Computed values

monoclinic AlGa₂InAs₄ in #8, under uniaxial strain of +1.5% in the [001] direction; LDA; CBM effective mass 0.03 m_0